Calculated properties

At the DFT-r2SCAN level, SrCuF4 (Cmc21) shows an effective electron mass in the a direction of 3.9 m₀ and an effective mass of electrons along the crystallographic c axis of 31 m₀.
According to r²SCAN+U, Gd3FeO6 (Cmc2_1) has a net magnetic moment μ of 0.90 μ_B/atom.